amorphous HfO2 with 6.7 OH per nm², tetrakis(dimethylamido)hafnium adsorbed on a full inhibitor layer of bis(dimethylamino)dimethylsilane (bound by SiMe2(NMe2)2 + H* → SiC4H12N* + C2H7N; 1.7 per nm²), 1.19 nm² cell
functional: r2SCAN+rVV10
remark: not checked against measurements; one patch of a glass that a learned potential made
non-dissociative adsorption energy (negative if bound): -0.91 eV

rutile-phase TiO<sub>2</sub> doped substitutionally with 1 Al in place of Ti and interstitially with 1 H per 8 formula units, lowest-energy configuration found, (001) film under +2% biaxial strain, space group P1, ideal rutile axes with a ≤ b
functional: r2SCAN+rVV10
remark: this method missed its lab check; r2SCAN+rVV10 missed a lab check of how strain shifts anatase's soft mode; undoped rutile TiO2 comes out much too soft
a-axis soft-mode frequency: 46 1/cm
polar soft-mode frequency ω<sub>SM</sub> along b: 105 1/cm
c-axis soft-mode frequency: 98 1/cm
soft-mode share of the a-axis lattice permittivity: 0.21
fractional soft-mode contribution to ε<sub>ion</sub> along b: 0.20
fractional soft-mode contribution to ε<sub>ion</sub> along c: 0.49

germanium (space group Fd-3m), ordered alloy with tin at a site fraction x = 1/2 on the germanium sublattice, electrically neutral F-43m cell of GeSn, tensile test along [111], fully relaxed apart from the imposed strain
functional: r2SCAN meta-GGA
true tensile stress at 15% strain: 10.6 GPa
true tensile stress at 17.5% strain: 10.9 GPa
true tensile stress at 20% strain: 10.8 GPa
true tensile stress at 22.5% strain: 10.6 GPa

Ce-doped monoclinic HfO<sub>2</sub> (P21/c) with 6.25% of cation sites substituted, Hf<sub>30</sub>Ce<sub>2</sub>O<sub>64</sub> SQS supercell, one configuration, matched to the polar phase's (111) plane at -2% biaxial strain, own lowest-energy orientation
functional: r2SCAN+rVV10
remark: the monoclinic phase is strongly distorted
cell volume normalized per cation site: 34.53 Å^3
in-plane film stress, averaged over the two in-plane directions (tensile > 0): -3.4 GPa